We ran MS1 on InAl₅As₃Sb₃ (space group #156) and found that its E_f is -0.33 eV atom⁻¹.
We ran r2SCAN meta-GGA on Al₄NSb₃ (space group #8) and found that its E_f is -0.17 eV atom⁻¹.